Calculated properties

compound, space group, system, theory, remark, result
Tl5In3C6, Pm, -, OFR2, -, electronic density of states near the Fermi level (within about 0.4 eV) 0.186 states/eV per atom
Au3Ag2Sn2, C2/m, "(110) facet, 7.6 Å slab", DFT-r2SCAN, "doubtful: the cells may differ in a second way, such as a distortion that only some of them made, so their differences needn't come from the stated change", electronic density of states near the Fermi level (within about 0.2 eV) 0.297 states/eV per atom
LaPdZnGe2, I-4m2, "(100) facet, 8.4 Å slab", r2SCAN+SOC, -, surface formation energy 1.3 J/m2
ordered Cd0.25Zn0.75S0.5Te0.5, P3m1, "neutral cadmium-site vacancy (VCd), supercell of 32 atoms", DFT (LDA), -, theoretical widest DOS gap near the Fermi level E_F 0.768 eV; theoretical energy separation between the highest filled and lowest empty states 0.000 eV